Calculated properties

MoF6 adsorbed on chlorinated m-HfO2(-111) (2.3 terminal Cl/nm², 6.9 bridging Cl/nm²) (surface cell area 1.31 nm²) was studied in optB88-vdW//r2SCAN+rVV10 (remark: not checked against measurements; includes the strain of a crowded layer), where its molecular adsorption energy (negative if bound) equals -0.37 eV.
Tricarbonyl(1,3-cyclohexadiene)ruthenium adsorbed on a full inhibitor layer of aniline (bound by aniline → C6H6N* + ½ H2; 5.4 per nm²), less one molecule per cell, on Cu(111) (clean surface) (surface cell area 1.48 nm²) was studied in rev-vdW-DF2//r2SCAN+rVV10 (remark: not checked against measurements), where its molecular adsorption energy (negative if bound) equals -0.45 eV.
Mo(CO)6 adsorbed on a full inhibitor layer of trimethoxy(propyl)silane (bound by Si(nPr)(OMe)3 → SiC5H13O2* + CH3O*; 1.7 per nm²), less one molecule per cell, on bare TiN(100) (1.78 nm² cell) was studied in r2SCAN+rVV10 (remark: not checked against measurements; the adsorbed precursor has a lower state, perhaps behind a barrier), where its molecular adsorption energy (negative if bound) equals -1.14 eV.
Within r2SCAN+rVV10, bis(cyclopentadienyl)dimethylhafnium adsorbed on a full inhibitor layer of butanethiol (bound by BuSH → C4H9S* + ½ H2; 6.1 per nm²) on W(110) (clean surface) (surface cell area 1.48 nm²) (remark: not checked against measurements) is found to have a molecular adsorption energy (negative if bound) of -0.44 eV.
Mo(CO)6 adsorbed on α-cristobalite SiO2(101) with 4.9 Si-H per nm² (1.63 nm² cell) was studied in r2SCAN+rVV10 (remark: not checked against measurements), where its molecular adsorption energy (negative if bound) equals -0.41 eV.
Within r2SCAN+rVV10, bis(ethylcyclopentadienyl)ruthenium adsorbed on a full inhibitor layer of benzenethiol (bound by PhSH → C6H5S* + ½ H2; 1.9 per nm²), less one molecule per cell, on Ru(0001) (clean surface) (surface cell area 1.57 nm²) (remark: not checked against measurements; the inhibitors move aside, over an unknown barrier) is found to have a molecular adsorption energy (negative if bound) of -2.21 eV.